Computed values

1. Mg₂NiCu₃ (R3̄m): HSE density of states N(E) averaged over approximately EF ± 0.4 eV 0.276 states/eV per atom
2. In₂Al₂NP₃ (Pmm2), germanium on the phosphorus site (Ge_P) (site 1 of 2), sublattice concentration 1/12: AM05 computed ε(lowest unoccupied) − ε(highest occupied) 0.000 eV